Simulation summary

[HSE06] AlN, Al antisite on the N site (AlN), charge +1, spin 3/2, about C3v symmetry, nucleus: Al with 3 N at 1.85 to 1.86 Å and 1 Al at 2.37 Å, 2.37 Å from the atom with the most spin, mean of 3 alike: ²⁷Al nuclear quadrupole coupling constant (NQCC) = 8.41 MHz, η = 0.09, Voronoi spin population of the atom = 0.244 electrons, net s-electron spin within the atom's projector augmented-wave sphere = 0.024 electrons, site-projected net spin of p character (PAW sphere) = 0.066 electrons, integrated d spin density inside the atomic PAW sphere = 0.021 electrons